Calculated properties

According to r²SCAN, a Cu-for-Si substitution in ilmenite-type ZnSiO₃ (R3̄, #148) (1 in 8) has a theoretical widest DOS gap near the Fermi level EF of 3.115 eV and a theoretical ε(lowest unoccupied) − ε(highest occupied) of 0.000 eV.